Calculated properties

PBEsol predicts that SnSiO4 in Pc, #7 (remark: doubtful) has a hole effective mass (harmonic mean over directions) of 4.715 m0.
PBEsol predicts that ScIn2GaN4 in Cm, #8 ((001) in-plane biaxial strain of -0.5%) (remark: doubtful) has a hole effective mass (harmonic mean over directions) of 1.170 m0.
rSCAN gives β-NaFeO2-type zinc germanium nitride a hole effective mass (harmonic mean over directions) of 0.480 m0.
PBEsol gives LaBi2O4Cl in P4/mmm, #123 a hole effective mass (harmonic mean over directions) of 0.987 m0, a polycrystalline shear modulus in the Voigt-Reuss-Hill approximation of 29.36 GPa, a Hill-averaged Young's modulus of 77.31 GPa, an elastic stiffness coefficient c11 of 161.0 GPa and an elastic stiffness coefficient c12 of 76.70 GPa.
PBE predicts that Zr3HfO8 in Amm2, #38 (-3% strain along [100], no Poisson relaxation) has a hole effective mass (harmonic mean over directions) of 1.232 m0, an E_strain of 12.33 meV per atom and a uniaxial normal stress (compression negative) of -11.31 GPa.
PBE gives Pb2HfTiO6 in P4mm, #99 a hole effective mass (harmonic mean over directions) of 0.561 m0.
r2SCAN predicts that Al4P3As in Amm2, #38 (ε_[010] = +2.4%, uniaxial) has a hole effective mass (harmonic mean over directions) of 0.367 m0, an E_strain of 4.792 meV per atom and a uniaxial normal stress (compression negative) of 3.005 GPa.
r2SCAN gives K3Sb2Cl9 in P321 a hole effective mass (harmonic mean over directions) of 0.755 m0.
r2SCAN predicts that GaAlAsSb in R3m, #160 has a hole effective mass (harmonic mean over directions) of 0.153 m0.
GFN1-xTB (tight binding) predicts that HfTi3O8 in Cmmm, #65 ((010) in-plane biaxial strain of +1.5%) has a hole effective mass (harmonic mean over directions) of 0.795 m0, an E_strain of 4.683 meV per atom and an average in-plane stress (σxx + σyy)/2 (tensile > 0) of 5.040 GPa.
PBEsol gives In3Ga2AlN6 in P3m1, #156 (remark: doubtful: the gap is so narrow that the bands may be inverted) a hole effective mass (harmonic mean over directions) of 0.245 m0.
AM05 gives CaF2 in Fm-3m (+1% biaxial strain in the (111) plane) a hole effective mass (harmonic mean over directions) of 1.971 m0, an E_strain of 0.682 meV per atom and an average in-plane stress (σxx + σyy)/2 (tensile > 0) of 1.216 GPa.
LDA gives Cd3Al2SiO8 in Cm, #8 a hole effective mass (harmonic mean over directions) of 3.854 m0.
PBEsol gives CdZn3S2Te2 in Cmm2, #35 (ε_[001] = +1%, uniaxial) a hole effective mass (harmonic mean over directions) of 0.212 m0, an E_strain of 0.255 meV per atom and a uniaxial normal stress (compression negative) of 0.474 GPa.
r2SCAN gives zinc-blende BeS in F-43m (-1% uniaxial strain along [001]) a hole effective mass (harmonic mean over directions) of 0.462 m0, an E_strain of 0.578 meV per atom and a uniaxial normal stress (compression negative) of -1.276 GPa.
PBE+D3(BJ) gives Sn2HfS6 in P-3m1 (-1% biaxial strain in the (0001) plane) a hole effective mass (harmonic mean over directions) of 0.918 m0, an E_strain of 2.323 meV per atom and an average in-plane stress (σxx + σyy)/2 (tensile > 0) of -1.638 GPa.